Simulation summary

compound	symmetry	theory	computed band gap E_g [eV]
NaBiSe2	R-3m, #166	r²SCAN+rVV10	1.46